Simulation summary

crystal	symmetry	system	functional	remark	result
ScHfGe$_{4}$ (110)	Amm2	8.0 Å thick layer	DFT (r2SCAN)	-	computed VBM–CBM gap 0.00 eV
Ca$_{2}$PoTe	P4/mmm	-	r²SCAN+D4	-	atomic volume 33.4 Å^3/atom
NbW$_{2}$Mo$_{5}$	I4/mmm	neutral Mo antisite on the Nb site (MoNb), 32-atom supercell, referenced to the pure elements	r²SCAN+SOC	doubtful: it includes the strain energy of another functional's geometry	defect formation enthalpy ΔH$_{f}$ 0.44 eV
ZrTiPd (110)	P4/mmm	9.0 Å thick layer	EAM (force field)	-	γ$_{surf}$ 1.44 J/m2
SrCuGe	P4/nmm	Ni replacing Cu (NiCu), on 1 of 8 sublattice sites	DFT-PBEsol	-	density of states within about 0.4 eV of the Fermi energy 0.550 states/eV per atom
MnP-type PdGe	Pnma	(110) surface, 9.1 Å film	SOGGA	-	density of states within about 0.2 eV of the Fermi energy 0.351 states/eV per atom
CV$_{2}$	P-3m1	-	DFT (LDA)	-	density of states within about 0.4 eV of the Fermi energy 0.669 states/eV per atom
MgV5Ru6	Immm	(001) surface, 18.9 Å film	hybrid DFT (HSE06)	-	work function φ 4.94 eV
InSbGeTe$_{4}$	R3m	two-dimensional structure, 1-layer	optPBE-vdW	-	computed lowest direct band-gap energy E$_{dir}$ 0.743 eV
YFe$_{2}$BSi	I4mm	neutral Si antisite on the B site (SiB), 25-atom supercell, referenced to the pure elements	hybrid DFT (HSE06)	doubtful: it includes the strain energy of another functional's geometry	defect formation enthalpy ΔH$_{f}$ -0.46 eV
ZrCuGa	Pnma	-	DFT (r2SCAN)	-	density of states within about 0.4 eV of the Fermi energy 0.643 states/eV per atom
VSe2H	R3m	sheet, 1 layer	DFT (r2SCAN)	-	E$_{vac}$ − E$_{VBM}$ 6.10 eV
Hf2ZrSn2S10	Cm	sheet, 1 layer	r²SCAN+D3(BJ)	-	average nearest-neighbor distance 2.534 Å; thickness t measured between outermost atomic centres 3.124 Å; a-axis length 3.647 Å; b-axis lattice constant 31.87 Å
RuAl2	I4/mmm	(101) surface, 14.6 Å film	DFT (r2SCAN)	-	γ$_{surf}$ 2.48 J/m2
Sr$_{3}$Ca$_{2}$Al$_{5}$Sn	P-6m2	Cd replacing Ca (CdCa), 16.7% Cd doping	hybrid DFT (HSE06)	-	density of states within about 0.4 eV of the Fermi energy 0.351 states/eV per atom
SrCa$_{2}$Zn$_{9}$	C2/m	Mg replacing Zn (MgZn) (site 3 of 3), on 1 of 27 sublattice sites	SG4	-	density of states within about 0.4 eV of the Fermi energy 0.437 states/eV per atom
SrLaTeSe	R3m	(11-20) surface, 11.0 Å film	DFT (r2SCAN)	-	work function φ 2.27 eV
Mg2AuGaSe4	I-42m	-	PET-OMat-S (machine-learned potential)	-	lowest optical phonon frequency at Γ (imaginary shown as negative) 13.63 1/cm
MgSc$_{2}$Sn$_{2}$ (100)	P4/mbm	11.1 Å thick layer	DFT-PBEsol	-	work function φ 3.43 eV
LiCrSe2	R-3m	-	DFT-PBEsol	-	K$_{0}$ 56 GPa
Sn$_{4}$GeS$_{4}$Se$_{6}$	Cm	two-dimensional structure, 1-layer	HSE06+D3(BJ)	-	electron band mass 0.35 m_0
BaCd$_{2}$	Imma	-	r²SCAN+rVV10+SOC	-	atomic volume 30.9 Å^3/atom
Ta$_{2}$Se	P4/nmm	N replacing Se (NSe), on 1 of 8 sublattice sites	rVV10	-	density of states within about 0.4 eV of the Fermi energy 0.525 states/eV per atom
Ba3In2O6	I4/mmm	Zr substituting for In, 1 in 6	hybrid DFT (HSE06)	-	substitutional energy -5.10 eV